| Compound | Space group | System | Method | Δz of surface O (positive away from the slab center) [Å] |
|---|---|---|---|---|
| monoclinic BaV$_3$O$_8$ | P2$_1$/m | (10-1) slab, terminated by O over V, O, 2 O and VO$_2$ | r²SCAN+U | 0.66 |